Q: What does r2SCAN with spin–orbit coupling give for monoclinic InTa2Ti4 in C2/m?
A: The MAE per unit volume is 1.65 MJ/m³, the anisotropy energy E_ani is 0.33 meV per magnetic atom, the μ₀H_K is 9.4 T, the magnetic hardness parameter κ is 3.26, the upper limit of the energy product is 39 kJ/m³ and the spin magnetization μ₀M is 0.44 T.

Task: estimate the DFT-r2SCAN result for tetragonal GaMo2Ti3 in P4/mmm.
Answer: shortest Ti–Mo distance 2.67 Å and shortest Ti–Ga distance 2.78 Å